PBEsol on rescaled r2SCAN geometries gives brittle cleavage along a (111) sheet of Sn solutes occupying Rh lattice sites in Rh (Fm3̄m) (Sn areal density 4.0 nm⁻², i.e. 1 per 4 in-plane primitive cells, uncharged cell, interlayer spacing 2.19 Å at the cut) (remark: the same calculation in r2SCAN missed its lab check) an E_seg per Sn atom (bulk → relaxed cleavage surface, negative values weaken cohesion) of -1.33 eV and a change in relaxed work of separation ΔW_sep/W_sep,0 relative to the pure crystal of -17.6 %.